{"compound": "amorphous InGaZnO4 (cooled at 3 K/ps)", "system": "In atom (bonded to 5 O and 1 H; to 6 O without the defect; 1.92 Å from the defect) at an O vacancy holding two H (charge 0; as two H on metals; the missing O was bonded to 2 In and 1 Zn; nearest metals In at 2.0 Å, In at 2.1 Å, Zn at 2.2 Å, Ga at 2.9 Å and Zn at 3.3 Å)", "method": "HSE06 on r²SCAN geometries", "remark": "such values missed their lab check, which had only other elements; a learned potential made the glass", "¹¹⁵In quadrupolar coupling constant C_Q [MHz]": 236}